formula	space group	case	functional	result
In₄GaAl₂P₇	R3m	-3% uniaxial strain along [11-20]	SevenNet-0+D3(BJ) (machine-learned potential)	energy relative to the unstrained cell 4.956 meV/atom; uniaxial stress, positive in tension -2.248 GPa
Ba2SnVO6	P4/mmm	-	PBE	volume 13.5 Å³/atom